ωB97X-D3(BJ) predicts that the gas-phase silylation WOF4 + SiH4 → WO(SiH3)F3 + HF has a length of the new tungsten–silicon bond in the first reaction product of 2.57 Å, a Mayer bond order (MBO) of the newly formed W–Si bond in the first product of 0.94, a charge on W in the first product from Hirshfeld population analysis of 0.81 e, a new H–F bond length in the second product of 0.93 Å and a Mayer bond order between the newly bonded H and F atoms in the second product of 0.97.
ωB97X-D3(BJ) predicts that the gas-phase silylation WCl5 + Si2H6 → W(SiH3)Cl4 + SiH3Cl has a length of the new tungsten–silicon bond in the first reaction product of 2.54 Å, a Mayer bond order (MBO) of the newly formed W–Si bond in the first product of 0.95, a charge on W in the first product from Hirshfeld population analysis of 0.41 e, a new Si–Cl bond length in the second product of 2.05 Å, a Mayer bond order between the newly bonded Si and Cl atoms in the second product of 1.13 and a net charge on Si in the second product from Hirshfeld population analysis of 0.34 e.